Ca4Mg4SiGe3 [I4mm]
functional: MS0
remark: doubtful: it includes the strain energy of another functional's geometry
enthalpy of mixing ΔH_mix from the P4/nmm end members CaMgGe and CaMgSi: 0.508 meV per atom

Ca2Mg2SiGe [Imma]
functional: HSE06
enthalpy of mixing ΔH_mix from the P4/nmm end members CaMgGe and CaMgSi: 0.150 meV per atom